First-principles data

Si$_4$CSn$_3$ in Pm, pressurized to 2 GPa by DFT (PBEsol) => V/N 21.1 Å^3/atom
AgAuTe in Cmcm by DFT (PBE) => V/N 26.4 Å^3/atom